We ran GGA-PBEsol on the (010) facet of orthorhombic ordered W$_{0.2}$Mo$_{0.8}$C (space group Amm2) (7.2 Å thick film) and found that its E$_{vac}$ − E$_{F}$ is 4.34 eV.